Computed values

r²SCAN molecular dynamics run on Si(100)-(2×1), with one H on each dimer atom, then modified (added HCl: 2.5 per nm²), recoil ejection of H from the surface, kick along the outward normal to the H atom, which has 1 H-Si bond to the surface and lies 0.32 Å below the highest atom, 1.18 nm² cell at 0 K, one trajectory after a recoil of 4.171 eV finished: rise in potential energy 1.96 fs into the simulation = 0.73 eV, rise in potential energy 4.27 fs into the simulation = 2.05 eV, rise in potential energy 7.42 fs into the simulation = 3.06 eV, rise in potential energy 11.76 fs into the simulation = 3.47 eV, rise in potential energy 19.39 fs into the simulation = 3.69 eV